{"formula": "Co3Pt3Ni2", "sg": "Pmm2", "xc": "LDA", "remark": "doubtful: it includes the strain energy of another functional's geometry", "formation energy from the elements [eV atom⁻¹]": -0.04}
{"formula": "Pb2AlNbO6", "sg": "P4/mmm", "xc": "PBEsol", "formation energy from the elements [eV atom⁻¹]": -2.25}
{"formula": "Fe2Co7Ni", "sg": "P3m1", "xc": "PBE", "formation energy from the elements [eV atom⁻¹]": 0.04}
{"formula": "CdSn2Te3", "sg": "P-3m1", "xc": "rSCAN", "remark": "doubtful: it includes the strain energy of another functional's geometry", "formation energy from the elements [eV atom⁻¹]": -0.30}
{"formula": "In2AlBN4", "sg": "Cm", "xc": "rev-vdW-DF2", "remark": "doubtful: it includes the strain energy of another functional's geometry", "formation energy from the elements [eV atom⁻¹]": -0.35}
{"formula": "cinnabar-phase cadmium(II) telluride", "xc": "r²SCAN", "formation energy from the elements [eV atom⁻¹]": -0.47, "experiment": "CdTe (F-43m): formation enthalpy -92.5 kJ/mol (single crystal, 298 K)"}
{"formula": "MnFePdNi", "sg": "P4mm", "xc": "PBEsol", "formation energy from the elements [eV atom⁻¹]": 0.00}
{"formula": "Zn2SbI", "sg": "P3m1", "xc": "r2SCAN+D3(BJ)", "remark": "doubtful: it includes the strain energy of another functional's geometry", "formation energy from the elements [eV atom⁻¹]": -0.26}
{"formula": "ordered Al0.4Ga0.6N", "sg": "R3m", "xc": "PET-OMat-S (machine-learned potential)", "formation energy from the elements [eV atom⁻¹]": -0.88}
{"formula": "ReMo3S4Te4", "sg": "P3m1", "xc": "rVV10", "formation energy from the elements [eV atom⁻¹]": -0.39}
{"formula": "Rh5PtB6", "sg": "R32", "xc": "MACE-MPA-0 (machine-learned potential)", "formation energy from the elements [eV atom⁻¹]": -0.37}
{"formula": "Mn2Fe4CdSn", "sg": "R-3m", "xc": "PBE", "formation energy from the elements [eV atom⁻¹]": 0.29}
{"formula": "Pb3SnTi2O9", "sg": "P4/mmm", "xc": "PBEsol", "formation energy from the elements [eV atom⁻¹]": -2.03}
{"formula": "In4As2NSb", "sg": "Pm", "xc": "PBEsol", "remark": "doubtful: it includes the strain energy of another functional's geometry", "formation energy from the elements [eV atom⁻¹]": 0.02}
{"formula": "YSc3AlN5", "sg": "Cm", "xc": "LDA", "remark": "doubtful: it includes the strain energy of another functional's geometry", "formation energy from the elements [eV atom⁻¹]": -1.99}
{"formula": "CaTiB4C4", "sg": "P4/m", "xc": "PBEsol", "formation energy from the elements [eV atom⁻¹]": -0.23}